Q: What does RPBE//r2SCAN+rVV10 give for the etch step (*Si)2SiCl2 + H(g) → (*Si)SiHCl2 + *Si• (H• breaking the Si-Si back bond; once the site has reacted with 1 Cl2) on (111) surface of silicon with one Cl atop every top-layer Si atom (1.15 nm² supercell) (remark: r2SCAN+rVV10 missed its lab check on barriers; an adsorbed atom starts beneath the surface; includes the strain of a crowded layer; its electronic state is in doubt; semilocal DFT tends to lower or remove radicals' barriers; the path was followed in a higher electronic state)?
A: The reverse barrier is 2.91 eV.

Task: estimate the RPBE//r2SCAN+rVV10 result for the etch step (*N)2SiF2 + HF(g) + HF(g) → (*N)SiF3 + *NH + HF(g) (HF breaking the Si-N back bond, with a second HF as the proton's relay; once the site has reacted with 1 HF; the site also has a dative bond to *NH2) on β-Si3N4(0001) with 6.0 NH2 and 6.0 NH per nm² (1.50 nm² cell) (remark: r2SCAN+rVV10 missed its lab check on barriers; a barrierless path may exist; a higher saddle may lie on the way; a lower path may exist; the saddle covers only a later part of the step; the saddle covers only part of the step).
Answer: reverse barrier (from the adsorbed products) 0.56 eV

Task: estimate the RPBE result for a Si dangling bond (backed by two Si and one Ge, a centre of the Pb family) near the interface of SiO2 on strained Si0.5Ge0.5(001), lattice-matched in-plane to Si (0.9 Å into the Si0.5Ge0.5 from interface 1, total charge 0, reaction: Si-H + H2O → Si-OH + H2) (remark: one path at one site in one model; not checked against measurements).
Answer: reverse barrier 1.74 eV

Task: estimate the HSE06-D3(BJ)//r2SCAN+rVV10 result for the etch step PF3(g) → F (on 1 Ga) + PF2 (on 1 Ga and 1 N), with the surface's Ga-N formed, and Ga-N parted (PF3 breaking its P-F bond) on clean GaN(10-10) surface (cell area 0.99 nm²) (remark: not checked against measurements; the path starts from an adduct; the saddle covers only a later part of the step; the saddle covers only part of the step).
Answer: reverse barrier 1.52 eV

Task: estimate the rev-vdW-DF2//r2SCAN+rVV10 result for the etch step *RuF3 + *F → RuF4(g) (the Ru is an adatom, and takes F from the terrace) on RuAl(110) with 9.0 F per nm² on its terrace (1.00 nm² supercell) (remark: not checked against measurements; includes a rearrangement of the surface; its electronic state is in doubt; other bonds change too; r2SCAN+rVV10's magnetism here may be an artefact; the saddle may be that of another motion).
Answer: reverse barrier (from the adsorbed products) 0.28 eV

Q: What does RPBE//r2SCAN+rVV10 give for the reaction O-H* + HfBr4 → O-HfBr3* + HBr (first ligand exchange) on α-cristobalite SiO2(101) terminated by 4.9 non-geminal single silanol groups per nm² (1.63 nm² supercell) (remark: r2SCAN+rVV10 missed its lab check on barriers; a lower path may exist)?
A: The reverse barrier (largest rise from a minimum to a saddle) is 0.68 eV.

Task: estimate the HISS result for a Si dangling bond (backed by three Si, a centre of the Pb family) near the interface of structural model 3 of the Si(001)/SiO2 interface (0.9 Å into the Si from interface 1, total charge 0, reaction: Si-H + H2O → Si-OH + H2) (remark: one path at one site in one model; not checked against measurements).
Answer: reverse barrier 1.94 eV

Task: estimate the RPBE//r2SCAN+rVV10 result for the etch step *InCl2 + Cl2(g) → *InCl2-Cl + Cl (on 1 As) (Cl2 splitting its Cl-Cl bond; once the site has reacted with 2 Cl2) on clean InAs(110) (1.57 nm² supercell) (remark: not checked against measurements; a higher saddle may lie on the way; a lower path may exist; other bonds change too; the product isn't quite the equation's; the saddle covers only a later part of the step; the saddle covers only part of the step; the saddle may be that of another motion).
Answer: reverse barrier 1.13 eV

Q: What does RPBE//r2SCAN+rVV10 give for the etch step (*Ge)Ge(OH)3 + HF(g) → *GeH + GeF(OH)3(g) (HF breaking the last Ge-Ge back bond; once the site has reacted with 2 H2O) on H/Ge(100)-(2×1) with H-Ge-Ge-H dimers (cell area 1.28 nm²) (remark: r2SCAN+rVV10 missed its lab check on barriers; may include the relief of strain in an etched pit)?
A: The reverse barrier (from the adsorbed products) is 1.98 eV.

Task: estimate the DFT-HSE06 result for O vacancy near the amorphous HfO2/amorphous SiO2 interface (5.6 Å into the amorphous HfO2 from interface 2, total charge +1, reaction: H in the O vacancy → the vacancy + H on a nearby anion) (remark: one path at one site in one model; the products have a lower arrangement; not checked against measurements).
Answer: reverse barrier 0.54 eV and reaction energy (final less initial state) 2.60 eV

Q: What does RPBE give for a Si dangling bond (backed by two C and one O) near the interface of SiO2 on 3C-SiC(001) (0.8 Å into the 3C-SiC from interface 1, total charge 0, reaction: Si• + H2 → Si-H + H) (remark: one path at one site in one model; the products have a lower arrangement; no saddle lies above both ends; the same calculation in HSE06 missed its lab check)?
A: The reverse barrier is 0.00 eV.

Task: estimate the HISS result for Si dangling bond back-bonded to two Si and one O near the HfO2/Si(001) interface (0.6 Å into the Si from interface 2, the lower (001) face of Si against HfO2, total charge 0, reaction: Si• + H2O → Si-OH + H) (remark: one path at one site in one model; the released atom ends up bonded, not free; an end point may not be fully relaxed; more than one step, with one saddle converged; not checked against measurements).
Answer: reverse barrier 1.51 eV

Task: estimate the HSE06-D3(BJ)//r2SCAN+rVV10 result for the reaction O-Ti(OMe)3* + H2O → O-Ti(OH)(OMe)2* + MeOH (co-reactant's ligand exchange; following O-H* + Ti(OMe)4 → O-Ti(OMe)3* + MeOH; the grafted Ti is bonded to one O and one OH of the surface) on hydroxylated anatase TiO2(001), with 4.7 terminal OH per nm² (1.28 nm² cell) (remark: r2SCAN+rVV10 missed its lab check on barriers; a higher saddle may lie on the way; the barrier may be largely the molecule's release from another site; the saddle covers only a later part of the step; the saddle covers only part of the step).
Answer: reverse barrier (from the adsorbed products) 0.02 eV